A (11-20)-oriented surface of ZnHfO3 (space group No. 161) was studied in r²SCAN, where its E_surf equals 1.56 J m⁻².

Within r²SCAN, a (101)-oriented surface of MnNi2CdSb2 (space group No. 122) is found to have an E_surf of 1.09 J m⁻².

The (10-11) surface of Sr9Lu3ScGa2O18 (space group P-3c1) was studied in r²SCAN, where its E_surf equals 1.27 J m⁻².

A (100)-oriented surface of PtHg2 (space group No. 123) was studied in r²SCAN, where its E_surf equals 0.64 J m⁻².

Within r²SCAN+rVV10, the (111) surface of Rb2CuTaSe4 (space group Fddd) is found to have an E_surf of 0.54 J m⁻².

Within r²SCAN+rVV10, the (112) surface of CuPN2 (space group I-42d) (remark: may be polar) is found to have an E_surf of 1.89 J m⁻².

Within r²SCAN+rVV10, the (110) surface of MgTe (space group F-43m) is found to have an E_surf of 0.47 J m⁻².

Within r²SCAN+rVV10, the (401) surface of V2Ga5 (space group P4/mbm) is found to have an E_surf of 1.83 J m⁻².

A (100)-oriented surface of Na3CuCdMo3O12 (space group No. 206) was studied in r²SCAN (remark: may be polar), where its E_surf equals 0.64 J m⁻².

Within PBEsol, the (10-11) surface of Zr3Os3BP2 (space group P-62m) is found to have an E_surf of 2.26 J m⁻².

Within r²SCAN, a (100)-oriented surface of ordered Hf0.25Ti0.75C (space group No. 221) is found to have an E_surf of 1.75 J m⁻².

Within r²SCAN, the (331) surface of half-Heusler TiNiSn (space group F-43m) (no spin) (remark: may be polar) is found to have an E_surf of 2.09 J m⁻².

Within r²SCAN+rVV10, a (100)-oriented surface of GeSeS (space group No. 14) is found to have an E_surf of 0.12 J m⁻².

Within r²SCAN, a (10-11)-oriented surface of AlB2-type ThNi2 (treated as non-magnetic) is found to have an E_surf of 1.30 J m⁻².

Within r²SCAN+rVV10, a (001)-oriented surface of NaBa4AgAs2Te2 (space group No. 59) is found to have an E_surf of 0.48 J m⁻².

A (100)-oriented surface of HoErOs2B4 (space group No. 11) was studied in r²SCAN+rVV10, where its E_surf equals 2.79 J m⁻².

A (20-1)-oriented surface of Cd6Si2As5Cl5 (space group No. 5) was studied in r²SCAN, where its E_surf equals 0.33 J m⁻².

The (010) surface of ZnSiP2 (space group Pca21) (another cut) was studied in r²SCAN, where its E_surf equals 0.94 J m⁻².

Within r²SCAN, a (010)-oriented surface of RbAgZrTeS2 (space group No. 11) is found to have an E_surf of 0.35 J m⁻².

A (10-10)-oriented surface of Li6CuAl2 (space group No. 166) was studied in r²SCAN, where its E_surf equals 0.87 J m⁻².

Within r²SCAN, the (110) surface of VFe3B4 (space group Pmm2) is found to have an E_surf of 2.51 J m⁻².

A (201)-oriented surface of La4YON4 (space group No. 12) was studied in r²SCAN+rVV10, where its E_surf equals 1.20 J m⁻².

A (211)-oriented surface of Co2TiSi (space group No. 225) was studied in r²SCAN, where its E_surf equals 2.79 J m⁻².

Within r²SCAN+rVV10, a (100)-oriented surface of ordered MgTe0.5S0.5 (space group No. 33) is found to have an E_surf of 0.55 J m⁻².

A (103)-oriented surface of SrAgSF (space group No. 129) was studied in r²SCAN+rVV10, where its E_surf equals 0.86 J m⁻².

Within r²SCAN+rVV10, a (11-21)-oriented surface of La3Dy3Cu2Si2S14 (space group No. 143) is found to have an E_surf of 0.91 J m⁻².

Within r²SCAN, the (11-20) surface of FeV3N4 (space group P63/mmc) is found to have an E_surf of 2.88 J m⁻².

Within r²SCAN, a (110)-oriented surface of Li4La2BeSiO8 (space group No. 111) is found to have an E_surf of 0.97 J m⁻².

A (221)-oriented surface of HoErB8 (space group No. 65) was studied in r²SCAN+rVV10, where its E_surf equals 2.44 J m⁻².

The (001) surface of In31MoSe40S8 (space group P1) was studied in r²SCAN+rVV10, where its E_surf equals 0.40 J m⁻².

Within r²SCAN, a (100)-oriented surface of TiRe (space group No. 221) is found to have an E_surf of 2.97 J m⁻².

Within r²SCAN, a (001)-oriented surface of Hf4GaC2 (space group No. 63) is found to have an E_surf of 2.17 J m⁻².